DFT results

PBEsol + non-self-consistent spin-orbit coupling on rescaled r2SCAN geometries run on OsAl (space group Pm-3m, #221), unsupported (110) film with a thickness of 2.97 nm, made, 14 atomic layers finished: density of states at the Fermi level = 0.680 states/(eV atom)
r2SCAN with HSE06 band edges run on ordered ZnSe0.25S0.75 (space group P-43m, #215), Al dopant on a Zn site, an ordered alloy, with the pure elements as reservoirs (remark: not checked against measurements) finished: formation energy with Fermi level in mid gap = -0.56 eV, most stable charge with Fermi level in mid gap = 1 e